First-principles data

We ran DFT-r2SCAN on Ag₅Mg₄La [P4/mmm] and found that its Vzz at the La nucleus is -20.6 ×10²¹ V/m², its ηQ(La) is 0.00, its abs(CQ) for La is 103 MHz and its highest La NQR frequency is 22.0 MHz.

When CuBiCsF₆ [P1] is calculated with r²SCAN+U, the Cu–F nearest-neighbor distance is 1.89 angstrom, the Bi–F nearest-neighbor distance is 2.12 angstrom and the Cs–F nearest-neighbor distance is 2.92 angstrom.